Mn substituting for Si at the (113) twin boundary in C54 TiSi2, 1.4 solute atoms per nm², with a the shortest axis and c the longest / r2SCAN (remark: the solute changed the boundary's structure) / nearest-neighbor Mn-Si distance (shortest) 2.27 Å / nearest-neighbor Mn-Ti distance (shortest) 2.46 Å / Bader charge qB of the Mn impurity -0.52 e / expansion normal to the boundary relative to the clean boundary -0.06 Å